| Compound | Space group | System | Theory | Electron affinity [eV] |
|---|---|---|---|---|
| (101)-oriented Ga2GeO5 surface | Pnnm, orthorhombic | O termination above O and GaGe, from the bulk band edges | HSE06 hybrid DFT | 4.45 |
| Cu2Ga2Te3S | C2 | (110) surface, ending in Te over Ga, from the bulk band edges | r²SCAN+rVV10 | 4.06 |
| (131)-oriented Na2PdO3 surface | C2/m, monoclinic | O termination above Na2PdO, from the bulk band edges | r2SCAN meta-GGA | 3.40 |
| NiGa2O4 | Imma | (001) surface, ending in half a plane of Ga2O4 over Ga, from the bulk band edges | r²SCAN+U | 6.20 |
| YPS4 | I41/acd | (112) surface, ending in S over half a plane of S and S, from the bulk band edges | HSE06 hybrid DFT | 4.01 |
| (001)-oriented V2WO6 surface | P4_2/mnm, tetragonal | VO2 termination above WO2, from the bulk band edges | r²SCAN+U | 3.16 |
| (10-2)-oriented BaMnFeF7 surface | P2_1/c, monoclinic | F termination above F, F and F, from the bulk band edges | HSE06 hybrid DFT | 4.31 |
| CdZn4O5 | I-4m2 | (100) surface, ending in CdZn4O5 over CdZn4O5, from the bulk band edges | HSE06 hybrid DFT | 4.84 |
| CdGa4As4Se | R3m | (01-120) surface, ending in CdGa4As4Se over CdGa4As4Se, from the bulk band edges | r2SCAN meta-GGA | 4.51 |
| (011)-oriented BaAs2 surface | Pc, monoclinic | As termination above As, from the bulk band edges | r²SCAN+rVV10 | 3.13 |
| (010)-oriented rubidium phosphate surface | Pnma, orthorhombic | Rb termination above O, from the bulk band edges | HSE06 hybrid DFT | -0.94 |
| Ca3SnS4 | P4/mmm | (110) surface, ending in Ca3SnS4 over Ca3SnS4, from the bulk band edges | r2SCAN meta-GGA | 2.65 |
| Ba2ZnWO6 | Fm-3m | (100) surface, ending in half a plane of Ba over O, from the bulk band edges | r2SCAN meta-GGA | 0.51 |
| (10-1)-oriented ordered SnSe0.75S0.25 surface | Pm, monoclinic | Se termination above Sn, from the bulk band edges | HSE06 hybrid DFT | 4.82 |
| (001)-oriented Ba5P4 surface | Pnma, orthorhombic | 2 Ba termination above 2 Ba and P, from the bulk band edges | r²SCAN+rVV10 | 0.90 |
| Zn4Se3S | P-43m | (110) surface, ending in Zn2SeS over Zn2Se2, from the bulk band edges | r2SCAN meta-GGA | 3.97 |